Computed values

ordered CuCl0.5Br0.5 (P3m1, no. 156), -0.8% biaxial strain in the (0001) plane
functional: GGA-PBE
hole effective mass (harmonic mean over directions): 0.686 m_e
energy relative to the unstrained structure: 0.665 meV per atom
⟨σ∥⟩ (tension positive): -0.516 GPa

InGaAl4N6 (P3m1), +0.75% biaxial strain in the (0001) plane
functional: GGA-PBE
hole effective mass (harmonic mean over directions): 0.780 m_e